Simulation summary

We ran time-dependent r2SCAN on Be2 Ir1 Pt1 (No. 225) and found that its energy loss at the strongest EEL peak by time-dependent density functional theory is 26.4 eV.